Simulation summary

We ran DD-r2SCAN on a Cl-for-C substitution (Cl$_{C}$) in 3C-SiC in F$\bar{4}$3m (net spin moment: 1 μB for charge +2, 0 μB for charge +1) (remark: such values missed their lab check) and found that its emission bandwidth at 0 K for electron capture by a center of charge +2 is 0.26 eV and its PL band width W(0 K) for hole capture by the +1 state is 0.27 eV.